First-principles data

## gas-phase ion-pair formation e⁻ + Mo(cod)(CO)2 → Mo(cod)(CO)⁻ + CO⁺ + e⁻, cod: 1,5-cyclooctadiene
ωB97M-V//ωB97X-D3(BJ) results
remark: not checked against measurements
thermochemical threshold at 0 K: 15.11 eV

## SiH3/Ru(0001) with 1.9 acac nm⁻² preadsorbed, 1.59 nm² cell, acac: acetylacetonate
rev-vdW-DF2 results
remark: this method missed its lab check on clean surfaces; a bond is so stretched that an adsorbate may be little more than its pieces; the clean surface's cell may differ in width
change in adsorption energy relative to the clean surface (positive = weaker binding): 0.27 eV

## interstitial H at the Σ5(210)[001] STGB in CsCl-type NiAl, boundary loaded with 1.36 solute atoms per nm²
PBEsol + Landauer transport results
remark: the same calculation in r2SCAN missed its lab check on pure metals' clean boundaries; may not be converged
solute-induced increase in specific grain boundary resistance: 0.017 fΩ m²
area-specific resistance: 0.800 fΩ m²
mean electron reflectance: 45.0 %
Landauer conductance per unit area: 0.5627 ×10¹⁵ S/m²

## gas-phase reaction VCl3(OEt) → VCl3 + OEt
PBE0-D3(BJ) results
remark: not checked against measurements
bond dissociation enthalpy, ΔH_298: 302.3 kJ mol⁻¹
ΔS of reaction at T = 298 K and p = 1 bar: 184 J/(mol K)

## amorphous In-Ga-Zn oxide (In:Ga:Zn = 2:1:2), O atom (bonded to 1 Ga and 3 Zn; 3.09 Å from the defect) at an O vacancy holding one H (charge -1; as H on metal; the missing O was bonded to 2 In and 2 Zn; nearest metals Zn at 2.0 Å, In at 2.1 Å, In at 2.3 Å, Zn at 2.4 Å and Ga at 2.7 Å)
r2SCAN results
remark: such values missed their lab check; a learned potential made the glass; it may ionize in a larger cell; metals trap two of the electrons, and in HSE06 such forms are almost never as stable as charge +1
¹⁷O quadrupolar coupling constant C_Q: -1.65 MHz
electric field gradient asymmetry parameter: 0.54

## zincblende GaAs (F-43m), substitutional Sn impurity at the Ga site
HSE06 results
remark: this method missed its lab check
maximum stable charge state: 1 e
lowest stable net charge: 0.00 e

## clean Cu2O(111) surface, ordered monolayer of the amine C4H11N (R-NH2 → RNH2*, R = butyl), 3.23 molecules/nm², 1 per cell
BEEF-vdW on rev-vdW-DF2 geometries results
remark: not checked against measurements; a non-stoichiometric surface may be more stable; includes a rearrangement of the surface
reaction energy per molecule relative to the uncoated surface and gas-phase molecules (negative = favorable): -1.64 eV

## Zn-Si co-doped wurtzite AlN with 8.33% Zn and 8.33% Si on the cation sites, relaxed lattice parameters and positions (zero stress), one Al40Zn4Si4N48 SQS, no configurational averaging
r2SCAN results
remark: the same calculation in r2SCAN+rVV10 missed its lab check
piezoelectric coupling coefficient kt^2: 5.3 %

## surface reaction cyclo[CCH2CH2CHCHCHCH2CH]* → cyclo[CCH2CHCHCHCHCH2CH]* + H* on a θ-CuAl2(001) surface terminated by Al
r²SCAN+rVV10//rev-vdW-DF2 results
remark: the same calculation in rev-vdW-DF2 missed its lab check
activation barrier relative to the adsorbed reactant: 1.34 eV

## gas-phase reaction Zn(iPr)Cl → ZnHCl + propene
PBE0-D3(BJ) results
remark: not checked against measurements
single-step enthalpy barrier at 298 K: 213.3 kJ mol⁻¹
entropy change from reactants to transition state at 298 K and 1 bar, one step: 2 J/(mol K)

## Zn-Hf co-doped wurtzite GaN with 4.17% Zn and 4.17% Hf on the cation sites, relaxed lattice parameters and positions (zero stress), one Ga44Zn2Hf2N48 SQS, no configurational averaging
LDA results
remark: not checked against measurements
piezoelectric coupling coefficient kt^2: 2.1 %

## fluorinated anatase TiO2(101), with 10.3 F per nm², reaction TiCl2* + F* + SiCl4(g) → TiCl3* + SiFCl3(g) at a top Ti atom (originally bonded to 4 O and 2 F), lateral cell area of 1.16 nm²
HSE06-D3(BJ)//r²SCAN+rVV10 results
remark: not checked against measurements; a state may be metastable
reaction energy ΔE for taking up the ligand: 1.10 eV

## the reaction SiH2Cl2* → SiHCl2* + H* on Ru/Si-terminated CsCl-type RuSi(110)
harmonic transition-state theory on r²SCAN+rVV10//rev-vdW-DF2 results
remark: the same calculation in rev-vdW-DF2 missed its lab check on barriers; it probably has a faster way to split
log10(kf/s⁻¹) at 200 °C: 9.8
log10(kf/s⁻¹) at 300 °C: 10.4
log10(kf/s⁻¹) at 400 °C: 10.9
300 °C reverse rate constant per site at unit coverages, log10(k/s⁻¹): 9.9
log10 of the reactive sticking probability at 300 °C: 0.0

## Al2O3 (amorphous), one N2 molecule, at the migration bottleneck of one glass model, centred 1.42 Å from the nearest atom before gas insertion, tightest contact 1.99 Å from guest N to host Al
r²SCAN on r²SCAN+rVV10 geometries results
remark: not checked against measurements; a learned potential made the glass; bonds of the glass change; for the intact gas, which may also react with the glass; one of the path's saddles is unconfirmed, so the barrier may be too low; a lower path may be missing
permeation barrier (highest point on the lowest-barrier path through the glass, relative to the free gas): 4.70 eV
migration barrier from the lowest-energy site to the highest saddle point on the most favorable path through the glass: 2.95 eV

## fluorite-type NbH2, structure optimized with r2SCAN
HSE06 + Boltzmann transport with a constant relaxation time results
remark: the same calculation in r2SCAN missed its lab check on Hall coefficients for a constant mean free path
ordinary low-field Hall coefficient RH at 295 K (negative for electrons): -1.59 ×10⁻¹⁰ m³/C

## gas-phase dissociation Hf(NMe2)(OH)⁺ → Hf(OH) + NMe2⁺
ωB97M-V//ωB97X-D3(BJ) results
remark: not checked against measurements; a ground state's spin is unsure; the ion is taken intact, though it has a lower isomer
energy of dissociation at 0 K: 6.50 eV